Simulation summary

Calculations on an O vacancy with added N near the interface of Al2O3 on In0.5Ga0.5As(110) (0.3 Å into the amorphous Al2O3 from interface 1, the upper (110) face of In0.5Ga0.5As against Al2O3) with DFT-HSE06 (remark: one site in one model; this method missed its lab check) yield an isotropic As-75 hyperfine coupling constant of the atom with the largest spin density, charge state 0 of 194.2 MHz.